Simulation summary

When the reaction CH3CHCH2* → CH3CHCH* + H* on Ni-terminated δ-Ni2Si(100) (axes b < a < c) is calculated with rev-vdW-DF2 (remark: not checked against measurements), the reaction energy relative to isolated adsorbed species, without coadsorbate interactions is 0.47 eV.
We ran RPBE//rev-vdW-DF2 on H transfer from adsorbed CH2NH to the Si/Ti-terminated C54-TiSi2(131) surface (unit cell with a < b < c) to give CHNH* and H* (remark: not checked against measurements) and found that its reaction energy relative to isolated adsorbed species, without coadsorbate interactions is 0.27 eV.